Computed values

crystal, space group, system, theory, remark, result
orthorhombic NiAu5In2 intermetallic, "Pmm2, #25", -, DFT-PBEsol, -, E_form -0.11 eV per atom
TiMn2Fe5, I4/mmm, -1.5% biaxial strain in the (001) plane, DFT-r2SCAN, doubtful, total magnetic moment per atom 2.33 μ_B/atom
Ti3TaAl2C2, P3m1, -, DFT-r2SCAN, -, V/N 13.9 Å³/atom
triclinic C10H7As3, "P-1, #2", -, optB88-vdW, -, calculated bandgap 1.65 eV
monoclinic CaO6Br2, "C2/c, #15", -, DFT-PBEsol, -, bulk modulus B_0 32 GPa
orthorhombic Lu2S2Te, "Immm, #71", -, v2-sregTM, -, directional harmonic mean hole mass ⟨1/m_h*⟩⁻¹ 0.334 m_0
orthorhombic NbW2Pt2Al4 intermetallic, "C222, #21", -, MS2, doubtful: it includes the strain energy of another functional's geometry, E_form -0.19 eV per atom
rhombohedral cobalt nickel vanadium sulfide Co4NiVS8, "R3m, #160", -, DFT-r2SCAN, -, V/N 15.0 Å³/atom
orthorhombic SnPbSeTe, "Pmmm, #47", P = 2 GPa, DFT (LDA), -, calculated bandgap 0.00 eV
monoclinic CuAg5Sn2 intermetallic, "Pm, #6", uniaxial [001] strain of -1%, PET-OMat-S (machine-learned potential), doubtful: this method may have relaxed the cell to another structure than the given one, V/N 18.7 Å³/atom
monoclinic strontium molybdenum oxide Sr2Mo3O8, "C2/m, #12", -, DFT (LDA), doubtful: it includes the strain energy of another functional's geometry, E_form -2.60 eV per atom
pyrite-type LiO2, -, P = 10 GPa, DFT-r2SCAN, -, lattice parameter along the a axis 4.571 Å; density 2.708 g/cc; avg. NN distance r_NN 1.549 Å; minimum first-shell coordination distance d_min of O 1.334 Å; longest O–neighbour distance in the first coordination sphere 1.334 Å; relative volume variation -12.03 %